Simulation summary

* RbKGeI₄ (space group I4mm, tetragonal): r2SCAN+rVV10 hole eff. mass (ab plane) 0.080 mₑ